Calculated properties

InP (F-43m, #216), Sb substituting for P at the (111) coherent twin boundary, a rotation twin, charge 0, relative to its site in the bulk
functional: r²SCAN (VASP)
remark: not checked against measurements
site energy at 1.3 Å from the fault center toward the cation face (hexagonal stacking): -0.004 eV
E_site (cubic stacking, 2.1 Å from the fault midplane toward the anion face): -0.001 eV
segregation energy in a cubic-stacked layer 4.7 Å from the fault centre towards the cation face: -0.001 eV
E_site (cubic stacking, 5.6 Å from the fault midplane toward the anion face): 0.000 eV

a bilayer of α-In2Se3 (fourfold side up) on α-In2Se3 (fourfold side down) in AbBcA BaCcB stacking, under a vertical pressure of 1 GPa, sites lettered from the bottom, anions in capitals
functional: rev-vdW-DF2 with spin-orbit coupling
remark: not checked against measurements; a layer's own planes slip at some shifts, so it may keep its form only by symmetry
valence band edge vs. the vacuum level above the top surface (at 0.42 of the way along Γ→K): -5.117 eV
projected weight of the highest-energy valence band state on layer 1 from the bottom: 51 %
projected weight of the highest-energy valence band state on layer 2 from the bottom: 49 %
energy of the conduction band bottom at the zone centre with the top-side vacuum level set to zero: -4.741 eV
wavefunction weight on layer 1 from the bottom at the conduction band edge Ec: 48 %
wavefunction weight on layer 2 from the bottom at the conduction band edge Ec: 52 %

low-cristobalite SiO2(101) carrying 4.9 single silanol (≡Si–OH) sites per nm², etch step (*NH)2(*O)SiF + HF(g) → (*NH)2SiF2 + *OH (HF breaking the Si-O back bond; NH in place of two of the site's O neighbours), 1.63 nm² cell
functional: transition-state theory on r²SCAN+rVV10
remark: this method missed its lab check on barriers
log10 reaction rate (s⁻¹ per free site, from gas, 1 Torr, 250 °C): -7.4
log10 reaction rate (s⁻¹ per free site, from gas, 1 Torr, 600 °C): -3.5
log₁₀ of the surface reaction rate constant k (s⁻¹) from the adsorbed state at 25 °C: -15.5
log₁₀ of the surface reaction rate constant k (s⁻¹) from the adsorbed state at 250 °C: -3.7
log₁₀ of the surface reaction rate constant k (s⁻¹) from the adsorbed state at 600 °C: 2.5

polar orthorhombic HfO2 (No. 29) with Al on 12.5% of cation sites, filling adjacent cation planes perpendicular to the b axis one after another, and compensating vacancies on 3.12% of O sites, stress-free, Hf28Al4O62 cell, lowest unconstrained path found for polarization reversal in 32 formula units
functional: HSE06 on r²SCAN+rVV10 geometries
remark: not checked against measurements
switching barrier Eb: 19.0 meV per formula unit

free-standing (010) slab of polar orthorhombic (Pca21) Hf0.5Zr0.5O2 with 6 cation layers, polar axis c, Hf and Zr in alternate planes, with 2 H2O taken up on each face per 27 Å² cell
functional: r²SCAN on r²SCAN+rVV10 geometries
remark: the same calculation in r2SCAN+rVV10 missed its lab check
surface formation energy (mean of both faces, relative to the crystal and free H2O at 0 K): -0.14 J/m²
energy of adsorption on the initially bare film, per H2O (negative when energetically favoured): -1.739 eV

ZrO2(-111) (monoclinic, hydroxylated, bridging OH at 4.5 nm⁻²), C atom (in C3H7Cl2Si; bonded to 2 H and 2 C) of reacted Si(nPr)Cl3 (split into C3H7Cl2Si (on O and Zr) and Cl (on Zr)), coverage 0.75 per nm²
functional: r²SCAN on r²SCAN+rVV10 geometries
remark: other products may be lower
initial-state Bader charge of C (no core hole): 0.04 e
Bader atomic charge q(C) in the core-hole final state, hole charge counted: -1.07 e
adsorbate Bader electron gain in the core-hole state (overstates charge transfer): 0.12

isolated neutral Xe–Xe atom pair, lowest electronic state found, relative to the separate atoms
functional: scalar-relativistic LDA
remark: the same calculation in r2SCAN missed its lab check on noble gases' repulsion below 80 eV
pair interaction energy at an interatomic distance of 3.75 Å: -0.022 eV
pair interaction energy at an interatomic distance of 4 Å: -0.040 eV

bond-breaking step CH3CH2OH* → CH2CH2OH* + hydrogen adatom on rhodium (111) with a preadsorbed CO density of 9.9 nm⁻², 1.01 nm² cell
functional: r²SCAN+rVV10//rev-vdW-DF2
remark: not checked against measurements; the slab's lower magnetic state isn't used
ΔE_rxn (species adsorbed separately): 0.36 eV

amorphous In-Ga-Zn oxide (In:Ga:Zn = 5:1:6), O atom (of a hydroxyl; neighbours Zn at 1.99 Å (which has 4 O), Zn at 2.08 Å (4 O), In at 2.35 Å (6 O); H at 0.971 Å; 0.97 Å from the defect) at interstitial H (charge -1; as a hydroxyl; nearest metals Zn at 2.4 Å, Zn at 2.5 Å, In at 2.7 Å, Zn at 2.9 Å and Zn at 3.3 Å)
functional: HSE06 on r²SCAN geometries
remark: such values missed their lab check; a learned potential made the glass; it may ionize in a larger cell; metals trap two of the electrons, and in HSE06 such forms are almost never as stable as charge +1
C_Q (e²qQ/h) of ¹⁷O: -6.21 MHz
EFG tensor asymmetry: 0.09

Zr-doped wurtzite Al0.75Sc0.25N with Zr on 12.5% of cation sites and charge-compensating vacancies on 4.17% of cation sites, stress-free, one quasi-random Al28Sc12Zr6N48 cell
functional: r²SCAN+rVV10
ε⊥(0) relative to c at fixed strain: 10.33
clamped static relative permittivity along the c axis: 17.28

TaN (P-6m2, #187), point defect O_i, most stable site, O next to 3 Ta and 6 N
functional: r²SCAN
remark: rough, from a coarse k-mesh
relaxation volume ΔV_rel: 10.1 Å^3

rutile-type TiO2–SiO2 superlattice with (100) interfaces, 5 and 1 cation planes in turn, stress-free, space group P2/m, the ideal rutile cell's axes
functional: GGA-PBEsol
remark: not checked against measurements
lattice parameter a: 4.553 Å
b-axis length: 4.518 Å
unit cell parameter c: 2.895 Å
Vf.u.: 29.77 Å^3
largest absolute difference between a cell angle and 90°: 0.4 deg